La2Pd4SnSb3 in P-4m2 by r²SCAN => shortest Pd–Sb distance 2.60 Å, shortest Pd–Sn distance 2.69 Å, shortest La–Pd distance 3.46 Å
SrAgAuSn2 in I-4m2, no. 119 by r²SCAN => Sr-4d N(E_F) per eV per Sr atom 0.29, Ag-4d N(E_F) per eV per Ag atom 0.063, Au-5d N(E_F) per eV per Au atom 0.092, Sn-5s N(E_F) per eV per Sn atom 0.047, Sn-5p N(E_F) per eV per Sn atom 0.41